Simulation summary

1. ZrNb2Ru3 in P4/mmm: r²SCAN Fermi-level DOS projected onto Zr 4d orbitals (per eV per Zr atom) 0.51, Fermi-level DOS projected onto Nb 4d orbitals (per eV per Nb atom) 1.15, Fermi-level DOS projected onto Ru 4d orbitals (per eV per Ru atom) 0.76
2. CuAg2In2 in C2/c, no. 15: r²SCAN Fermi-level DOS projected onto Cu 3d orbitals (per eV per Cu atom) 0.063, Fermi-level DOS projected onto Ag 4d orbitals (per eV per Ag atom) 0.034, Fermi-level DOS projected onto In 5s orbitals (per eV per In atom) 0.082, Fermi-level DOS projected onto In 5p orbitals (per eV per In atom) 0.29